Simulation summary

When L12 MnPd3 is calculated with DFT (LDA), the net moment is 1.11 μB/atom.
When RuOF in P3m1 is calculated with r2SCAN+rVV10+SOC, the net moment is 0.33 μB/atom.
We ran DFT (r2SCAN) on CoIr3Pt8 in C2/m and found that its net moment is 0.36 μB/atom.
When full-Heusler MnCo2Si (under biaxial strain of +4.5% in the (110) plane, other dimensions fixed) is calculated with DFT-PBEsol, the net moment is 1.25 μB/atom. Experimentally, unstrained MnCo2Si (Fm-3m) has a saturation moment per atom of 1.27 μB.
We ran hybrid DFT (HSE06) on Re2SSeTe2 in R3m and found that its net moment is 0.33 μB/atom.
When Cs2KMoBrF5 in I4mm (-3% equibiaxial strain in (001)) is calculated with hybrid DFT (HSE06), the net moment is 0.30 μB/atom.
We ran SOGGA on VRuPtAu in Pmmm (+3% equibiaxial strain in (100)) and found that its net moment is 0.10 μB/atom.
When Ba2CrNbS4O2 in I4/mmm is calculated with DFT (LDA) (remark: not the ground state), the net moment is 0.28 μB/atom.